monoclinic ZrO2 (P21/c), Ga on Zr's site, charge +1, spin 1, about C1 symmetry, nucleus: Zr with 7 O at 2.06 to 2.27 Å, 3.72 Å from the atom with the most spin
functional: PBEsol on HSE06 geometries
remark: a lower, rearranged state exists; the sign means little, as η is near 1
quadrupole interaction constant eQV_zz/h for zirconium-91: 37.7 MHz

short-circuited W(110)/HfO2(001)/W(110) capacitor with a polar Pca2_1 film, 8 cation planes thick, bcc W strained to fit the film, abrupt single-domain model, polarization counted from cubic fluorite, with 1/2 O added for each outermost cation at its top interface, polarized away from the top interface, planes counted from the interface that the polarization points away from
functional: r2SCAN+rVV10
remark: not checked against measurements
g(EF) for cation layer 7: 0.0086 per eV per cation
g(EF) for cation layer 8: 0.25 per eV per cation

aqueous Y(OH)2(H2O)-OY(OH)2(H2O) + H3PO4 reaction (Y–O cleavage, Y2O3 cluster model), 1 M etchant, 3 more waters treated explicitly, bond from the metal to the incoming group forms first
functional: LC-ωPBE-D3(BJ)/SMD//B3LYP-D4
remark: this method missed its lab check; in ωB97M-V/SMD it lies below a neighboring minimum, so is no barrier from that side; includes the metal's uptake of water; the metal may hold too few waters; forms with a further bridge, which can be much lower, were left out
Gibbs free energy ΔG at 25 °C of the second transition state, in which the Y–O bond forms and hydrogen is transferred, referenced to infinitely separated reactants: -142.2 kJ mol⁻¹
ΔG(TS3, Y–O cleavage) vs. separated reactants at 25 °C: -140.8 kJ mol⁻¹

amorphous oxide of In and Zn in the atomic ratio 2:1, O atom (bonded to 3 In and 1 Zn; 3.83 Å from the defect) at interstitial H (charge -1; as a hydroxyl; nearest metals In at 2.4 Å, In at 2.6 Å, Zn at 2.7 Å, Zn at 2.7 Å and In at 2.8 Å)
functional: r2SCAN
remark: not checked against measurements; a learned potential made the glass; it may ionize in a larger cell; metals trap two of the electrons, and in HSE06 such forms are almost never as stable as charge +1; without the cell's charged background, about 0.2 eV higher per unit of positive charge; with the core hole its sign may differ
initial-state chemical shift of the O 1s binding energy from its mean in the defect-free film: 0.34 eV
O 1s BE shift (initial state only, same atom, defective minus pristine): 0.23 eV

Ta (P42/mnm), Rh_Ta, lowest-energy inequivalent site
functional: RPBE on r2SCAN geometries
remark: not checked against measurements
E_sol(Rh) vs. bulk Rh: -1.31 eV

rutile SnO2 (P42/mnm), Co on Sn's site, in its lowest form at each charge
functional: HSE06
remark: the supercell may bias an open shell's anisotropy; not checked against measurements
formation enthalpy change ΔHf of the defect (q = -1, EF = E_VBM) at -1.5% hydrostatic volumetric strain: -76 meV
formation enthalpy change ΔHf of the defect (q = -1, EF = E_VBM) at +1.5% hydrostatic volumetric strain: 69 meV
ΔE_form (-2% biaxial strain, (001) plane, q = -1, EF at VBM): -120 meV
ΔE_form (+2% biaxial strain, (001) plane, q = -1, EF at VBM): 83 meV
change in defect formation energy at -1% strain under uniaxial stress along [100], charge state -1, Fermi level at the VBM: -8 meV
change in defect formation energy at +1% strain under uniaxial stress along [100], charge state -1, Fermi level at the VBM: 12 meV

silicon (100) surface in the 2×1 reconstruction with one fluorine atom bonded to each dimer atom, C atom (in C5H2F6O2; bonded to 3 F and C; C-F 1.34 Å, C-C 1.52 Å) of reacted hexafluoroacetylacetone (enol) (inserted into a surface Si-Si bond), θ = 0.85 nm⁻²
functional: r2SCAN on r2SCAN+rVV10 geometries
remark: other products may be lower
Bader charge on C in the ground state: 1.90 e
net Bader charge of the core-ionized carbon atom, core-hole charge included: 0.86 e
screening electrons gained by the adsorbate with the core hole (Bader count, which overstates charge transfer): 0.14

clean (100) surface of germanium with p(2×2) ordering of buckled dimers, surface Ge atom (bonded to 3 Ge, and to N of the adsorbate; 0.3 Å below the adsorbate-free surface's top heavy atom) beside the adsorbed product of the step SiH3(NiPr2) → SiH3* + NiPr2*, θ = 0.78 nm⁻²
functional: r2SCAN ΔSCF on r2SCAN+rVV10 geometries
remark: its lab check passed, but had no case like this; a 3p hole stands in for the 3d one; the product may have lower forms
binding energy Eb of the germanium 3d5/2 level with respect to the vacuum level of the surface without adsorbates (calibrated to one measured line): 34.22 eV
germanium 3d5/2 core-electron binding energy shift (ΔCEBE) from the same level in the substrate: 0.42 eV
ΔBE_initial(Ge 3d5/2) vs. substrate peak: 0.23 eV
final-state contribution to the Ge 3d5/2 core-level shift relative to the substrate peak: 0.19 eV

bixbyite In2O3 (Ia-3), Y on In's site, on the In site with 6 O neighbours at a mean 2.19 Å, net spin 1 μB at charge +1 and 0 μB at charge 0
functional: HSE06
remark: from an extrapolated curve; such barriers missed their lab check, and real ones can be far lower
electron capture barrier from Marcus theory (initial charge state +1): 0.44 eV

zinc-blende ZnSe (F-43m), Si on Zn's site, charge +2, no free-carrier scattering
functional: r2SCAN + T-matrix and Boltzmann transport
remark: this method missed its lab check on dopants that give free carriers; the defect's scattering is probably a little low
kL (300 K, defect conc. 1e17 cm⁻³): 18.2 W/m·K
300 K lattice thermal conductivity at a defect density of 1E18 cm-3: 18.1 W/m·K
kL (300 K, defect conc. 1e19 cm⁻³): 17.4 W/m·K
300 K lattice thermal conductivity at a defect density of 1E20 cm-3: 13.6 W/m·K
lattice thermal conductivity (LTC) with 1 × 10^21 defects/cm^3 at T = 300 K: 7.36 W/m·K

Ti at the Σ3 (112)[1-10] CTB in BCC W, dopant on W site, 2.71 dopant atoms/nm²
functional: PBEsol + spin-orbit coupling + Landauer transport
remark: the same calculation in r2SCAN missed its lab check on pure metals' clean boundaries; the solute hardly binds there; the solute's site lies off the boundary plane; may not be converged
change in specific resistance relative to the clean grain boundary: 0.15 fΩ m²
area-normalized resistance: 1.33 fΩ m²
mean electron reflectivity: 51.1 %
Landauer–Büttiker conductance per unit area: 0.3827 ×10¹⁵ S/m²

gaseous BH2(tBu), name: (tert-butyl)borane
functional: G0W0@ωB97X-D3(BJ)//ωB97X-D3(BJ)
EB of occupied level 7 (numbered from the HOMO, degenerate levels grouped): 15.0 eV
EB of occupied level 8 (numbered from the HOMO, degenerate levels grouped): 15.2 eV
EB of occupied level 9 (numbered from the HOMO, degenerate levels grouped): 16.9 eV
EB of occupied level 10 (numbered from the HOMO, degenerate levels grouped): 19.1 eV

N on O's site near the interface of amorphous Al2O3 on amorphous In3GaZn2O8, 6.9 Å into the amorphous In3GaZn2O8 from interface 1, at a site bonded to 1 Ga + 1 In + 2 Zn
functional: HSE06
remark: one site in one model; a metastable level; the glass itself may hold the carrier; includes a wider rearrangement of the stack; not converged with the cell's size; this method missed its lab check; includes rebonding
1D configuration coordinate offset ΔQ, charge states +1/0: 24.6 amu^½ Å

decomposition of SiH2I2* to SiHI2* + H* on Ru/Si-terminated RuSi(110) in the CsCl structure type, preloaded with 14.4 Si/nm², surface cell area 0.97 nm²
functional: harmonic transition-state theory on RPBE//rev-vdW-DF2
remark: the surface itself rearranges
log10 of the site-normalized backward rate constant in s⁻¹ at unit coverages, 300 °C: 2.8
common logarithm of the reaction probability per molecule striking the surface from the gas at 300 °C: -11.9

Mo(OH)2Cl2 + H2O → Mo(OH)3Cl + HCl (gas-phase protonolysis)
functional: PBE0-D3(BJ)//ωB97X-D3(BJ)
remark: the same calculation in ωB97M-V missed its lab check on transition metals' reaction enthalpies
H(products) − H(reactants) at 298 K: 30.8 kJ mol⁻¹

unsupported orthorhombic GeO2(100) film (α-PbO2 type, Pbcn, 6 cation layers), HF adsorbed on both surfaces at 1 per 25 Å² each, indexed to lattice parameters 4.3, 5.3 and 4.8 Å
functional: r2SCAN+rVV10
remark: the same calculation in HSE06 missed its lab check; sensitive to the arrangement of H; the k-mesh can miss a band edge
mean bulk-based ionization potential (IP) of the top and bottom surfaces: 9.10 eV

zircon-type ZrSiO4, Cl_i
functional: r2SCAN with HSE06 band edges
remark: a lower state may be missing; the host's gap may be too narrow
(+/-) transition level above the valence band: 2.58 eV
(+/-) transition level below the conduction band: 3.87 eV

wurtzite-type ZnS with cadmium substituted on 50% of the cation sites, fully relaxed, one Zn24Cd24S48 SQS, uniform switching through the layered hexagonal (P6_3/mmc) structure
functional: r2SCAN+rVV10
average anion displacement during polarization switching, measured against the cations: 1.614 Å
path-averaged effective charge of an anion: -1.98 e

clean rhodium (111) surface, ordered monolayer of the phosphonic acid C4H11O3P (R-PO(OH)2 → RPO3H* + ½ H2, R = butyl), grafting density 3.22 molecules/nm², 1 per simulation cell
functional: BEEF-vdW on rev-vdW-DF2 geometries
remark: this kind of calculation missed its lab check; such changes were mostly too negative
work function shift ΔΦ on coating: -1.18 eV

(110) surface of CuCl, ligand transfer Cl* + HBr → Br* + HCl, which hands Br to a top Cu atom (originally bonded to 3 Cl), 1.60 nm² surface cell
functional: transition-state theory on r2SCAN+rVV10
remark: this method missed its lab check on barriers; a lower path may exist; the whole slab distorted, so it may not be the real surface
base-10 logarithm of the forward rate per unoccupied site in s⁻¹, from the gas at 1 Torr, 150 °C: 2.1
base-10 logarithm of the forward rate per unoccupied site in s⁻¹, from the gas at 1 Torr, 250 °C: 2.1
base-10 logarithm of the forward rate per unoccupied site in s⁻¹, from the gas at 1 Torr, 350 °C: 2.1
log10 of the rate coefficient in s⁻¹ for crossing the activation barrier from the adsorbed state, 150 °C: 7.8
log10 of the rate coefficient in s⁻¹ for crossing the activation barrier from the adsorbed state, 250 °C: 8.6
log10 of the rate coefficient in s⁻¹ for crossing the activation barrier from the adsorbed state, 350 °C: 9.1

gaseous BeBr, name: beryllium monobromide
functional: binary-encounter-Bethe (BEB) theory on G0W0 levels//ωB97X-D3(BJ)
remark: not checked against measurements
total electron ionization cross section at 70 eV: 6.41 Å²
total electron ionization cross section at 100 eV: 5.87 Å²
total electron ionization cross section at 200 eV: 4.28 Å²
total electron ionization cross section at 500 eV: 2.36 Å²
total electron ionization cross section at 1000 eV: 1.39 Å²

(0001) face of beta-Si3N4 carrying 6.0 NH2 and 6.0 NH groups per square nanometer, etch step (*N)2(*NH)SiH + HF(g) + H2O(g) → (*N)2SiHF···*NH2 + H2O(g) (HF adding across the Si-N back bond (to *NH), with H2O as the proton's relay), 1.50 nm² surface cell
functional: HSE06-D3(BJ)//r2SCAN+rVV10 with a CCSD(T) cluster correction
remark: r2SCAN+rVV10 missed its lab check on barriers
reaction barrier measured from the adsorbed initial state: 1.37 eV
overall activation barrier including desorption (largest uphill energy difference from any state to a later one): 1.37 eV

Hf(NH2)CpCl2 adsorbed on Hf/N-terminated HfN(100)
functional: optB88-vdW//rev-vdW-DF2
remark: the same calculation in rev-vdW-DF2 missed its lab check
formation energy (reference states: Hf(s), CH4(g), HCl(g), NH3(g), H2(g)): -2.82 eV

MoN (Pnma), Ir on N's site, rich limits set by the pure elements or spontaneous vacancies, ignoring other compounds
functional: RPBE on r2SCAN geometries
remark: not checked against measurements; the perfect host can distort, which makes this less sure
dissolution energy of Ir from bulk Ir (Mo-rich): 5.23 eV
dissolution energy of Ir from bulk Ir (N-rich): 5.67 eV

homogeneous gas reaction in which CrO2Cl2 and SiH2Cl2 swap ligands to yield CrH(O)2Cl and SiHCl3
functional: ωB97X-D3(BJ)
ΔS‡(298 K, 1 bar) relative to separated reactants on the singlet surface: -171.4 J/(mol K)
zero-point energy of the singlet transition state relative to the separated reactants: 2.8 kJ mol⁻¹

hydroxylated β-Ga2O3(010), with 5.8 terminal OH and 5.8 bridging OH per nm², O atom (in CHO2; bonded to C; accepting an H bond from O) of reacted HCOOH (split into CHO2 (on Ga) and H (on O)), coverage 0.73 per nm²
functional: r2SCAN on r2SCAN+rVV10 geometries
remark: other products may be lower
Bader charge on O in the ground state: -1.21 e
net Bader charge of the core-ionized oxygen atom, core-hole charge included: -0.69 e
screening electrons gained by the adsorbate with the core hole (Bader count, which overstates charge transfer): 0.22

InGaZnO4, lattice O atom given an initial recoil energy, layered Ga/Zn-ordered structure (b < a < c), PKA bonded to 2 Ga and 2 Zn, 182-atom supercell at 0 K, recoil along [0.73 1 0.09], 38° from aiming at a bonded neighbour, passing 0.5 Å from the O atom 3.2 Å ahead
functional: r2SCAN molecular dynamics
remark: may be off, as a trajectory didn't conserve energy well
peak kinetic energy of any non-PKA atom (15.7 eV recoil): 1.6 eV

gas-phase dissociative ionization e⁻ + SeH(NHtBu) → SeH + NHtBu⁺ (rearranged) + 2 e⁻
functional: B2GP-PLYP-D3(BJ)//ωB97X-D3(BJ)
remark: not checked against measurements
thermochemical threshold at 0 K: 7.13 eV

clean aluminum (111) surface, ordered monolayer of the thiol C12H23F3S (R-SH → RS* + ½ H2, R = 12,12,12-trifluorododecyl), grafting density 4.84 molecules/nm², 1 per simulation cell
functional: rev-vdW-DF2
number of gauche defects in the chains: 0 per cell
mean number of adsorbate–substrate bonds: 2 per molecule
mean S_ads–Al_surf bond length: 2.45 Å

hydroxylated hexagonal La2O3(0001), with 10.0 OH per nm², Cl atom (in AlCl; bonded to Al) of the adsorbed product of the step O-H* + O-AlMeCl* → (O)2AlCl* + CH4 (earlier: AlMe2Cl monomer binds at O-H and loses Me as CH4), coverage 0.83 per nm²
functional: r2SCAN+rVV10
remark: one of several forms of this termination; the surface is metastable, as it has a lower form; the product may have lower forms
bonded Cl–Al distance: 2.15 Å
height above the topmost non-hydrogen atom of the adsorbate-free surface: 2.8 Å

MgZnO2 (Pmc21), Gd on Mg's site, an ordered alloy, in the growth that favours it most, with chemical potentials relative to the elements of -4.45 eV for Gd and -2.66 eV for Mg
functional: r2SCAN with HSE06 band edges
remark: the host itself is unstable; the chemical potentials are unsure; the guest's 4f shell is frozen; not checked against measurements
charge-state +1 formation energy (EF at the VB maximum): -2.16 eV
defect formation energy with EF halfway between the VBM and CBM: -0.22 eV

gaseous ScCl3(py), name: trichloro(pyridine)scandium
functional: ωB97M-V//ωB97X-D3(BJ)
remark: not checked against measurements
ionization energy without geometry relaxation: 10.64 eV
adiabatic ionization energy: 9.74 eV
vertical electron affinity: 0.93 eV
adiabatic electron affinity EA_ad: 1.46 eV
E(neutral) − E(anion) at the anion's equilibrium geometry: 1.80 eV